Computed values

Q: What does DFT-r2SCAN give for InAl₃P₄ (P4̄3m, #215)?
A: The electronic part of the relative permittivity (ε_el) is 7.85, the ionic part of the relative permittivity is 2.36, the optical refractive index is 2.80, the double refraction is 0.000, the reflectance in the transparent region below the gap is 0.225 and the electronic contribution to the polarizability is 28.8 Å³ per formula unit.

Q: What does DFT-HSE06 give for CrTiVO₆ (P4₂nm, #102)?
A: The electronic part of the relative permittivity (ε_el) is 7.39, the optical refractive index is 2.72, the double refraction is 0.190, the reflectance in the transparent region below the gap is 0.214 and the electronic contribution to the polarizability is 14.6 Å³ per formula unit.

Task: estimate the DFT-r2SCAN result for Sr₃GeO₅ (P4/ncc, #130).
Answer: electronic part of the relative permittivity (ε_el) 3.31, ionic part of the relative permittivity 9.68, optical refractive index 1.82, double refraction 0.022, reflectance in the transparent region below the gap 0.084 and electronic contribution to the polarizability 14.4 Å³ per formula unit

Task: estimate the DFT-HSE06 result for EuI₂ (Pnma, #62).
Answer: electronic part of the relative permittivity (ε_el) 3.95, optical refractive index 1.99, double refraction 0.042, reflectance in the transparent region below the gap 0.109 and electronic contribution to the polarizability 14.4 Å³ per formula unit

Task: estimate the DFT-HSE06 result for CuPtRhS4 (Imma).
Answer: electronic part of the relative permittivity (ε_el) 11.5, optical refractive index 3.40, double refraction 0.079, reflectance in the transparent region below the gap 0.297 and electronic contribution to the polarizability 22.5 Å³ per formula unit

Q: What does DFT-HSE06 give for SrCu₂GeSe₄ (I222, #23)?
A: The electronic part of the relative permittivity (ε_el) is 6.70, the optical refractive index is 2.59, the double refraction is 0.238, the reflectance in the transparent region below the gap is 0.196 and the electronic contribution to the polarizability is 30.3 Å³ per formula unit.

Task: estimate the DFT-HSE06 result for CaAl₁₂Si₄O₂₇ (P3̄, #147).
Answer: electronic part of the relative permittivity (ε_el) 3.03, optical refractive index 1.74, double refraction 0.000, reflectance in the transparent region below the gap 0.073 and electronic contribution to the polarizability 37.6 Å³ per formula unit

Task: estimate the DFT-r2SCAN result for NaLiB₂N₂H₁₀ (P1̄, #2).
Answer: electronic part of the relative permittivity (ε_el) 2.37, ionic part of the relative permittivity 2.22, optical refractive index 1.54, double refraction 0.027, reflectance in the transparent region below the gap 0.045 and electronic contribution to the polarizability 10.4 Å³ per formula unit